crystal	symmetry	method	directionally averaged hole effective mass (harmonic mean) [m_e]
TiSnY2O6	R32, #155	PW91	2.873